Computed values

When Hf(HBr)NBr₂ on the mixed hafnium/nitrogen-terminated HfN (100) surface is calculated with rev-vdW-DF2 (remark: this method missed its lab check), the formation energy referenced to solid Hf and gas-phase HBr, NH₃ and H₂ is -6.07 eV.
We ran r²SCAN+rVV10 on the reaction O-H* + AlMe3 → O-AlMe2* + CH4 (first ligand exchange) on TiN(111), with a full layer of O in the places of the next N, and H on one O in three (0.93 nm² cell) and found that its Bader charge of reacting H (TS) is 0.50 e, its Bader charge of reacting Al (TS) is 2.44 e and its Bader charge of reacting C (TS) is -0.66 e.